Formula & Symmetry & System & Method & Mean distance to the nearest neighbour [Å] & Shortest distance from S to its first shell of neighbours [Å] & Longest distance from S to its first shell of neighbours [Å] \\
\hline
Ge4SSe7 & C2 & +1.5% biaxial strain in the (010) plane, other dimensions held & r2SCAN & 2.343 & 2.251 & 2.251 \\